Computed values

a-InGaO (In:Ga = 1:1), O atom (bonded to 2 In and 2 Ga; to 2 In and 1 Ga without the defect; 3.67 Å from the defect) at interstitial H (charge -1; as H on metal; nearest metals In at 1.8 Å, In at 2.2 Å, In at 2.5 Å, Ga at 3.0 Å and Ga at 3.2 Å)
functional: DFT-r2SCAN
remark: not checked against measurements; a learned potential made the glass; usually not the lowest form at this charge; without the cell's charged background, about 0.2 eV higher per unit of positive charge; with the core hole its sign may differ
O 1s XPS binding energy shift (initial-state approximation) referenced to the mean of all O sites in the defect-free film: -0.26 eV
initial-state contribution to the O 1s binding energy shift, referenced to the same atom with no defect present: 0.06 eV

aluminium nitride in #186, carbon interstitial at an a-type edge dislocation threading along [0001], Burgers vector 1/3⟨11-20⟩, line along [0001], glide plane (1-100), core structure: 4 ring, one defect per 10.0 Å of line
functional: DFT-r2SCAN
shortest interatomic distance from C in the bulk crystal (charge state 0): 1.31 angstrom
Löwdin partial charge of C in the bulk for the 0 charge state: -0.50 e
Hirshfeld magnetic moment of C in the bulk in charge state 0: 0.67 μ_B
relaxation volume in the bulk, charge state 0: 13.1 Å^3

OH-terminated α-Al2O3(0001) with terminal and bridging OH densities of 5.1 and 5.1 nm⁻², respectively, surface O atom (bonded to Al, and to Hf of the adsorbate; level with the adsorbate-free surface's top heavy atom) beside the adsorbed product of the step O-H* + Hf(NEtMe)4 → O-Hf(NEtMe)3* + HNEtMe, adsorbate coverage of 0.73 per nm²
functional: r2SCAN on r2SCAN+rVV10 geometries
remark: the product may have lower forms
ground-state QTAIM charge of O: -1.47 e
atoms-in-molecules (AIM) charge on O with the core vacancy present and its charge counted: -0.83 e

gas-phase reaction Pt(CH3)2(cod) + SiCl4 → Pt(CH3)Cl(cod) + SiCl3CH3, cod: 1,5-cyclooctadiene
functional: PBE0-D3(BJ)//ωB97X-D3(BJ)
remark: not checked against measurements; part of the path wasn't followed, so the barrier may be higher
enthalpy of the singlet transition state relative to the separated reactants at 298 K: 115.2 kJ mol⁻¹

a-Al2O3/β-Ga2O3(-201), added F atom (bonded to 2 Al at 1.78 to 1.79 Å with an angle of 152°; 1.2 Å into the amorphous Al2O3 from the interface) at an O vacancy with added 2 F (charge 0; 0.9 Å into the amorphous Al2O3 from the interface) in a stack
functional: HSE06 ΔSCF
remark: atoms' shifts narrowly missed their lab check; one small model of the interface; the glass has partly ordered
core-level F 1s binding energy (from the valence band maximum of β-Ga2O3, calibrated to one measured line): 683.03 eV

monoclinic gallia, Se-on-O substitution, charge +1, spin 1/2, on the O site with 3 Ga at a mean 1.91 Å, about C1 symmetry, nucleus: Ga with 5 O at 1.92 to 2.14 Å and 1 Se at 2.40 Å, 2.4 Å from the atom with the most spin
functional: r2SCAN on HSE06 geometries
remark: this charge is never the stable one
e²qQ/h for ⁶⁹Ga: -14.3 MHz
spin density integrated over the atom's Voronoi cell: -0.001 electrons

adsorbate-free Ir(111), band of the antisymmetric Pt-C stretch of CH3 bonded to Pt (one mode per cell) at the reacting site after the step Pt(MeCp)Me3 → Pt(MeCp)Me2* + Me*, slab model with a cell area of 1.0 nm²
functional: r2SCAN+rVV10
remark: such values missed their lab check in r2SCAN+rVV10; other bonds also changed, which the equation doesn't show; the product may have lower forms
harmonic vibrational frequency: 511 cm^-1
ν̃_harm with H replaced by ²H: 470 cm^-1

aqueous half-reaction [Cu(C3H6NO2)(H2O)4]⁺ + e⁻ → [Cu(C3H6NO2)(H2O)] + 3 H2O, ligand, in any protonation state: β-alaninate
functional: ωB97M-V/SMD//B3LYP-D4 with 12 explicit outer waters
remark: the method's mean absolute error on like measurements is 0.19 V
standard-state reduction potential referenced to SHE: -0.06 V

amorphous 1:4:1 indium-gallium-zinc oxide, O atom (bonded to 3 Ga; 2.74 Å from the defect) at an O vacancy (charge 0; the missing O was bonded to 2 Ga and 1 Zn; nearest metals Zn at 1.3 Å, Ga at 1.5 Å, Ga at 2.9 Å, Ga at 3.2 Å and Ga at 3.3 Å)
functional: DFT-r2SCAN
remark: such values missed their lab check; a learned potential made the glass
¹⁷O NMR quadrupolar coupling parameter C_Q: 5.03 MHz
asymmetry parameter η of the electric field gradient tensor: 0.55

the aqueous cleavage of the Si-Si bond of SiH(OH)-Si on an edge of a ten-atom cage cut from silicon and capped with H, as on a (100) face (a cluster model of silicon) by HF with H3O⁺, 3 further explicit waters, etchant at 1 mol/L, its parts already together, associative path
functional: ωB97M-V/C-PCM//B3LYP-D4
remark: this method missed its lab check
Gibbs free energy barrier at 25 °C (largest rise from the reactants or any preceding minimum): 119.3 kJ mol⁻¹
log10 of the pseudo-first-order Eyring rate constant per bond in s⁻¹ at 25 °C and 1 mol/L preassociated etchant: -8.1

a shorted capacitor of polar (Pca21) Hf0.5Zr0.5O2 (111) between Ir(111) electrodes, 6 cation planes thick, ordered alloy, fcc Ir strained to fit the film, abrupt single-domain model, polarization counted from cubic fluorite, with 1 O removed for each outermost cation at its top interface, polarized toward the top interface
functional: RPBE on r2SCAN+rVV10 geometries
remark: not checked against measurements
shift in the top-electrode electron injection barrier, referenced to the stoichiometric interface: -0.83 eV

a free-standing (101) film of 6 cation layers cut from tetragonal (P42/nmc) ZrO2, indexed on a 3.6 × 3.6 × 5.2 Å cell, with 2 H2O taken up on each face, doped with 1 Ge for Zr per 45 Å² cell, dopants in the middle layers
functional: r2SCAN+rVV10
remark: not checked against measurements
mean Ge ECoN: 4.0
avg. bond length (Ge): 1.809 angstrom
average Bader charge of Ge: 2.46 e
average change in bond vectors far from the dopants: 0.05 angstrom

amorphous Ga-Zn oxide (Ga:Zn = 5:1), O atom (bonded to 4 Ga; 2.83 Å from the defect) at an O vacancy holding two H (charge 0; as two H on metals; the missing O was bonded to 3 Ga; nearest metals Ga at 1.9 Å, Ga at 2.1 Å, Ga at 2.6 Å, Ga at 3.0 Å and Ga at 3.4 Å)
functional: LAK on r2SCAN geometries
remark: such values missed their lab check; a learned potential made the glass
¹⁷O NMR quadrupolar coupling parameter C_Q: 2.94 MHz

hydroxylated cubic bixbyite In2O3(111) (3.4 bridging OH/nm²), surface O atom (bonded to 3 In, and to Ga of the adsorbate; 0.4 Å below the adsorbate-free surface's top heavy atom) beside the adsorbed product of the step O-H* + GaMe3 → O-GaMe2* + CH4, adsorbate coverage of 0.56 per nm²
functional: HSE06 ΔSCF on r2SCAN+rVV10 geometries
remark: its lab check passed, but had no case like this; the product may have lower forms
binding energy E_b of the oxygen 1s level with respect to the vacuum level of the surface without adsorbates (calibrated to one measured line): 534.14 eV
O 1s CLS relative to the substrate component: 0.32 eV

a-GaZnO (Ga:Zn = 1:1), O atom (bonded to 2 Ga and 1 Zn; 3.24 Å from the defect) at interstitial H (charge -1; as a hydroxyl; nearest metals Zn at 2.2 Å, Zn at 2.5 Å, Ga at 2.7 Å, Ga at 2.8 Å and Ga at 3.0 Å)
functional: LAK on r2SCAN geometries
remark: such values missed their lab check; a learned potential made the glass; metals trap two of the electrons; the sign means little, as η is near 1
¹⁷O NMR quadrupolar coupling parameter C_Q: 3.19 MHz

amorphous 3:2:1 indium-gallium-zinc oxide, O atom (neighbours Ga at 1.95 Å (which has 4 O), Zn at 2.04 Å (4 O), In at 2.20 Å (5 O), In at 2.29 Å (7 O); 2.91 Å from the defect) at an O vacancy holding one H (charge -1; as H on metal; the missing O was bonded to 1 In, 1 Ga and 2 Zn; nearest metals Ga at 1.8 Å, Zn at 1.8 Å, In at 2.4 Å, Zn at 2.4 Å and Ga at 2.6 Å)
functional: r2SCAN ΔSCF
remark: not checked against measurements; a learned potential made the glass; it may ionize in a larger cell; metals trap two of the electrons, and in HSE06 such forms are almost never as stable as charge +1; without the cell's charged background, about 0.2 eV higher per unit of positive charge
E_B(O 1s) − ⟨E_B(O 1s, defect-free film)⟩: 0.06 eV